1. Ba2HgO2Cl2 (space group C2/m): G0W0+BSE binding energy Eb of the lowest-energy direct exciton 1.617 eV, EX (lowest bright state) 4.862 eV, refractive index n at 589 nm with electron-hole interaction 1.968
2. Li2RbPS4 (space group I-42m, no. 121): HSE06+BSE binding energy Eb of the lowest-energy direct exciton 0.718 eV, refractive index n at 589 nm with electron-hole interaction 2.158
3. ordered Sn0.25Si0.75O2 (space group P-4, no. 81): HSE06+BSE binding energy Eb of the lowest-energy direct exciton 2.046 eV, EX (lowest bright state) 3.869 eV, refractive index n at 589 nm with electron-hole interaction 1.607
4. elemental nitrogen (N) (space group P63/mmc, no. 194), at p = 1 GPa: HSE06+BSE binding energy Eb of the lowest-energy direct exciton 5.497 eV, EX (lowest bright state) 7.327 eV, refractive index n at 589 nm with electron-hole interaction 1.436; vs lab value: N2 (solid) at ambient pressure: refractive index = 1.22 (at 488 nm, 60 K)
5. sodium metaborate (NaBO2) (space group I-42d, no. 122): HSE06+BSE binding energy Eb of the lowest-energy direct exciton 1.064 eV, EX (lowest bright state) 7.313 eV, refractive index n at 589 nm with electron-hole interaction 1.695; vs lab value: NaBO2 (R-3c): refractive index = 1.461 (at 589 nm, least principal value)
6. beryllium monoxide (BeO) (space group P63/m, no. 176): G0W0+BSE binding energy Eb of the lowest-energy direct exciton 0.937 eV, EX (lowest bright state) 8.657 eV, refractive index n at 589 nm with electron-hole interaction 1.597; vs lab value: BeO (bromellite (wurtzite type), P63mc): refractive index = 1.719 (at 589 nm); BeO (wurtzite, P63mc): exciton binding energy = 0.175 eV
7. barium sulphate (BaSO4) (space group Cmcm, no. 63): HSE06+BSE binding energy Eb of the lowest-energy direct exciton 1.337 eV, refractive index n at 589 nm with electron-hole interaction 1.680; vs lab value: BaSO4 (baryte, Pnma): refractive index = 1.648 (at 589.3 nm)
8. ordered BCl1.5I1.5 (space group Pm, no. 6), at p = 1.5 GPa: G0W0+BSE binding energy Eb of the lowest-energy direct exciton 1.831 eV, EX (lowest bright state) 4.622 eV, refractive index n at 589 nm with electron-hole interaction 1.860
9. calcium dioxide (CaO2) (space group Cmcm, no. 63), biaxially strained by -3% in the (001) plane: HSE06+BSE binding energy Eb of the lowest-energy direct exciton 2.565 eV, refractive index n at 589 nm with electron-hole interaction 1.753; vs lab value: unstrained CaO2 (tetragonal, I4/mmm): refractive index = 1.895 (at 589 nm)
10. Mg5ZnO6 (space group P-3m1, no. 164): HSE06+BSE binding energy Eb of the lowest-energy direct exciton 0.600 eV, refractive index n at 589 nm with electron-hole interaction 1.859
11. scheelite-type yttrium vanadate, uniaxial [001] strain of +1%: HSE06+BSE binding energy Eb of the lowest-energy direct exciton 1.034 eV, EX (lowest bright state) 3.748 eV, refractive index n at 589 nm with electron-hole interaction 2.263; vs lab value: unstrained YVO4 (tetragonal, I41/amd): refractive index = 2.1 (single crystal, average index)
12. ordered SrGe0.5Si0.5N2 (space group I-4, no. 82), at the lattice parameters of Ca2GeSiN4: HSE06+BSE binding energy Eb of the lowest-energy direct exciton 0.536 eV, EX (lowest bright state) 4.791 eV, refractive index n at 589 nm with electron-hole interaction 2.310
13. CsAuF6 (space group R-3), -3% biaxial strain in the (10-10) plane, other dimensions held: HSE06+BSE binding energy Eb of the lowest-energy direct exciton 4.224 eV
14. strontium hexafluorozirconate (SrZrF6) (space group Fm-3m, no. 225): HSE06+BSE binding energy Eb of the lowest-energy direct exciton 3.903 eV, EX (lowest bright state) 6.111 eV, refractive index n at 589 nm with electron-hole interaction 1.443
15. InMoO4F (space group C2/m, no. 12), at p = 1.5 GPa: HSE06+BSE binding energy Eb of the lowest-energy direct exciton 1.960 eV, EX (lowest bright state) 4.023 eV, refractive index n at 589 nm with electron-hole interaction 1.873
16. ordered Hf0.5Zr0.5O2 (space group P-4m2, no. 115): HSE06+BSE binding energy Eb of the lowest-energy direct exciton 0.423 eV, EX (lowest bright state) 5.413 eV, refractive index n at 589 nm with electron-hole interaction 2.320
17. KSeO2F (space group P21/m), +0.8% uniaxial strain along [100]: G0W0+BSE binding energy Eb of the lowest-energy direct exciton 2.625 eV, EX (lowest bright state) 4.532 eV, refractive index n at 589 nm with electron-hole interaction 1.581
18. CaZrH6 (space group Fm-3m, no. 225): G0W0+BSE binding energy Eb of the lowest-energy direct exciton 2.155 eV, EX (lowest bright state) 3.307 eV, refractive index n at 589 nm with electron-hole interaction 1.822
19. LaGaF6 (space group R-3, no. 148), at the lattice parameters of LaRhF6: HSE06+BSE (remark: doubtful) binding energy Eb of the lowest-energy direct exciton 3.074 eV, EX (lowest bright state) 6.357 eV, refractive index n at 589 nm with electron-hole interaction 1.476
20. lithium aluminium oxide (LiAlO2) (space group R-3m, no. 166): HSE06+BSE binding energy Eb of the lowest-energy direct exciton 0.773 eV, EX (lowest bright state) 4.931 eV, refractive index n at 589 nm with electron-hole interaction 1.754; vs lab value: LiAlO2 (phase not stated): refractive index = 1.6038 (at 589 nm, least principal value)
21. CO2 (space group R-3m), at 3 GPa: G0W0+BSE binding energy Eb of the lowest-energy direct exciton 4.864 eV, EX (lowest bright state) 10.17 eV, refractive index n at 589 nm with electron-hole interaction 1.522; vs lab value: CO2 (cubic) at ambient pressure: refractive index = 1.4 (at 589 nm, solid CO2)
22. Cs3TeO4F (space group P-43m): HSE06+BSE binding energy Eb of the lowest-energy direct exciton 2.637 eV, EX (lowest bright state) 3.562 eV
23. calcium nitride bromide (Ca2NBr) (space group R-3m, no. 166): HSE06+BSE binding energy Eb of the lowest-energy direct exciton 0.596 eV, EX (lowest bright state) 3.023 eV, refractive index n at 589 nm with electron-hole interaction 2.332
24. dimagnesium silicate (Mg2SiO4) (space group I-42d, no. 122), at p = 6 GPa: HSE06+BSE binding energy Eb of the lowest-energy direct exciton 0.803 eV, refractive index n at 589 nm with electron-hole interaction 1.720; vs lab value: Mg2SiO4 (olivine) at ambient pressure: refractive index = 1.65 (at 589 nm, mean index)
25. NaClF (space group I4/mmm): HSE06+BSE binding energy Eb of the lowest-energy direct exciton 2.845 eV
26. Si2SeS2 (space group Cc, no. 9): HSE06+BSE binding energy Eb of the lowest-energy direct exciton 0.408 eV, EX (lowest bright state) 2.478 eV
27. Na2Ag2Cl3Br (space group P4/mmm): HSE06+BSE binding energy Eb of the lowest-energy direct exciton 0.911 eV, refractive index n at 589 nm with electron-hole interaction 2.012
28. ordered Hf0.25Zr0.5Ti0.25O2 (space group Pm, no. 6): G0W0+BSE binding energy Eb of the lowest-energy direct exciton 1.367 eV, EX (lowest bright state) 4.606 eV, refractive index n at 589 nm with electron-hole interaction 1.848
29. Si3CO8 (space group C2, no. 5): HSE06+BSE binding energy Eb of the lowest-energy direct exciton 1.034 eV, refractive index n at 589 nm with electron-hole interaction 1.640
30. Y2CN2O2 (space group P-3m1, no. 164): HSE06+BSE binding energy Eb of the lowest-energy direct exciton 0.717 eV, refractive index n at 589 nm with electron-hole interaction 2.100
31. Sc2SiO5 (space group I41/amd): HSE06+BSE binding energy Eb of the lowest-energy direct exciton 0.740 eV, EX (lowest bright state) 3.879 eV, refractive index n at 589 nm with electron-hole interaction 1.888; vs lab value: Sc2SiO5 (monoclinic C2/c): refractive index = 1.84 (single crystal, middle principal value)
32. tetragonal potassium azide: G0W0+BSE binding energy Eb of the lowest-energy direct exciton 3.018 eV, EX (lowest bright state) 6.950 eV, refractive index n at 589 nm with electron-hole interaction 1.602